* GeTe in Pnma, orthorhombic, (100)-oriented surface, 6.0 Å thick film: PBE E_vac − E_CBM 3.35 eV; vs observed: GeTe (R3m): electron affinity = 4.2 eV (2e+20 carriers per cm³, from Al-Al2O3-GeTe junction, tunnelling)
* MnAu4 in I4/m, (110) surface, 4.6 Å film: PBEsol surface energy per unit area 1.34 J/m2
* GaS in P63mc, hexagonal, freestanding sheet, 1L: LDA E_vac − E_CBM 3.81 eV
* ZrB2, (11-20) film, about 9 Å thick: PBE WF 3.93 eV
* W3NbSe2S2Te4 in Pm, monoclinic, I replacing Te (site 2 of 4), with 25% iodine: PBE+D3(BJ) (remark: doubtful: the average over energy may be far from the value at the Fermi level itself, and can even change the other way) electronic density of states near the Fermi level (within about 0.4 eV) 0.419 states/eV per atom
* SrBaF4 in R-3m, rhombohedral, (11-20)-oriented surface, 4.3 Å thick film: PBE E_vac − E_CBM 1.17 eV
* 1T-LiTiS2 in P-3m1, (10-10) surface, 11.7 Å film: r2SCAN calculated bandgap energy 0.00 eV
* GaAl3Te2SeS, freestanding sheet: PBEsol (remark: doubtful) IP 5.04 eV
* GeSi6C6Sn in Cm, neutral C vacancy (site 5 of 6), 42-atom cell, from the pure elements: PBE formation energy E_f 3.11 eV
* TiO2, (110) slab, with a thickness of about 10 Å: PBE E_vac − E_CBM 6.03 eV
* Ge3Sn in R3m, (11-20) surface, 4.2 Å film, hydrogen-capped: PBE z_max − z_min of the non-H nuclei in the slab 2.174 Å, closest contact distance among atoms other than hydrogen 2.463 Å
* Ga4P3As in P-4m2, tetragonal, Al replacing Ga (next to 2 As and 2 P), 1 out of 16: LDA calculated largest spacing between adjacent energy levels near the Fermi level 1.245 eV, calculated occupied-unoccupied gap 1.245 eV; vs observed: GaP0.75As0.25 (alloy, F-43m): band gap = 2.12 eV (300 K, indirect, single-crystal epitaxial film, optical measurement)